## Ga8CoZr2 (P4/mmm, #123), (112) face, spin polarization neglected
r²SCAN results
surface energy: 1.04 J/m²

## Cu5O2(AsO4)2 (P-1), temperature: 300
r2SCAN+U results
remark: without scattering by spins
lattice thermal conductivity in its best direction at 300 K by the Boltzmann equation in r2SCAN+U: 3.67 W/(m K)
mean lattice thermal conductivity with one isotope of each element at 300 K by the Boltzmann equation in r2SCAN+U: 2.43 W/(m K)
lattice thermal conductivity along a at 300 K by the Boltzmann equation in r2SCAN+U: 1.69 W/(m K)
lattice thermal conductivity along b at 300 K by the Boltzmann equation in r2SCAN+U: 2.68 W/(m K)
lattice thermal conductivity along c at 300 K by the Boltzmann equation in r2SCAN+U: 2.31 W/(m K)